Simulation summary

amorphous In-Ga-Zn oxide (In:Ga:Zn = 1:3:2), O atom (bonded to 1 In, 2 Ga and 1 Zn at 1.89 to 2.39 Å), defect-free, quenched sample 4
functional: r2SCAN
remark: such values missed their lab check; a learned potential made the glass
C_Q (e²qQ/h) of ¹⁷O: -1.82 MHz
EFG asymmetry parameter η: 0.83